[r2SCAN] amorphous In-Ga-Zn oxide (In:Ga:Zn = 1:3:6), O atom (bonded to 1 In, 1 Ga and 2 Zn; 3.53 Å from the defect) at an O vacancy (charge 0; the missing O was bonded to 1 Ga and 3 Zn; nearest metals Zn at 1.7 Å, Zn at 1.7 Å, Zn at 1.9 Å, Ga at 2.1 Å and Ga at 3.3 Å) (remark: such values missed their lab check; a learned potential made the glass): quadrupole coupling C_Q of ¹⁷O = 3.46 MHz, field-gradient asymmetry η = 0.83